First-principles data

Task: estimate the optB88-vdW result for Mg2CdHgZnSe5 (space group Cm).
Answer: reciprocal of the direction-averaged inverse hole effective mass 0.268 m₀

Q: What does r2SCAN give for CdHg2S2Se (space group Cmc21) (remark: doubtful: the gap is so narrow that the bands may be inverted)?
A: The reciprocal of the direction-averaged inverse hole effective mass is 0.121 m₀.

Q: What does r2SCAN give for NaAlS2 (space group P-4m2) (remark: doubtful)?
A: The reciprocal of the direction-averaged inverse hole effective mass is 1.380 m₀.

Task: estimate the r2SCAN-L result for LiAlSn2O6 (space group R3) (remark: doubtful).
Answer: reciprocal of the direction-averaged inverse hole effective mass 2.160 m₀

Q: What does HSE06 give for Pb3PtS7Te (space group R3m) (remark: doubtful)?
A: The reciprocal of the direction-averaged inverse hole effective mass is 0.887 m₀.

Q: What does LDA give for RbRhO2 (space group R-3m) (remark: doubtful)?
A: The reciprocal of the direction-averaged inverse hole effective mass is 8.855 m₀.

Task: estimate the vdW-DF2 result for Mg4CdSSe4 (space group Imm2).
Answer: reciprocal of the direction-averaged inverse hole effective mass 0.482 m₀

Task: estimate the PBEsol result for NaGaSTe (space group Cc).
Answer: reciprocal of the direction-averaged inverse hole effective mass 0.513 m₀, Hill shear modulus 10.48 GPa, Young's modulus (Voigt–Reuss–Hill average) 27.91 GPa, ν (Hill average) 0.332 and polycrystalline longitudinal elastic wave velocity vl 3.290 km s⁻¹